Simulation summary

Mo3Al8 [C2/m] by r2SCAN meta-GGA => percent a-axis strain at 1% volumetric strain 0.33, percent change in lattice parameter b per 1% change in volume 0.31, percentage lattice strain Δc/c at 1% volume dilatation 0.35
MgB₉N [R3̄m] by r2SCAN meta-GGA => percent a-axis strain at 1% volumetric strain 0.30, percentage lattice strain Δc/c at 1% volume dilatation 0.40
Fe₂Si (diiron silicide) [P3̄m1] by r2SCAN meta-GGA => percent a-axis strain at 1% volumetric strain 0.32, percentage lattice strain Δc/c at 1% volume dilatation 0.36
BiS₂ (bismuth disulfide) [C2/m] by r²SCAN+rVV10 => percent a-axis strain at 1% volumetric strain 0.10, percent change in lattice parameter b per 1% change in volume 0.22, percentage lattice strain Δc/c at 1% volume dilatation 0.53
TiNi₂Cu [Pmmn] by r2SCAN meta-GGA => percent a-axis strain at 1% volumetric strain 0.33, percent change in lattice parameter b per 1% change in volume 0.35, percentage lattice strain Δc/c at 1% volume dilatation 0.32
CaCuBi [P6₃/mmc] by r²SCAN+rVV10 => percent a-axis strain at 1% volumetric strain 0.18, percentage lattice strain Δc/c at 1% volume dilatation 0.63
Au2InGa2 [P63/mmc] by r2SCAN meta-GGA => percent a-axis strain at 1% volumetric strain 0.39, percentage lattice strain Δc/c at 1% volume dilatation 0.22
stannite-type CZTSe by r2SCAN meta-GGA => percent a-axis strain at 1% volumetric strain 0.34, percentage lattice strain Δc/c at 1% volume dilatation 0.33
BaBi₂O₄ [C2/m] by r²SCAN+rVV10 => percent a-axis strain at 1% volumetric strain 0.30, percent change in lattice parameter b per 1% change in volume 0.08, percentage lattice strain Δc/c at 1% volume dilatation 0.64
Gd2HfO5 [C2/c] by r2SCAN meta-GGA => percent a-axis strain at 1% volumetric strain 0.18, percent change in lattice parameter b per 1% change in volume 0.34, percentage lattice strain Δc/c at 1% volume dilatation 0.42
MnCo₄Al₅ [P4/mmm] by r2SCAN meta-GGA => percent a-axis strain at 1% volumetric strain 0.35, percentage lattice strain Δc/c at 1% volume dilatation 0.31
Sr₂ZnSi₂O₇ (strontium zinc silicate) [P4̄2₁m] by r2SCAN meta-GGA => percent a-axis strain at 1% volumetric strain 0.30, percentage lattice strain Δc/c at 1% volume dilatation 0.39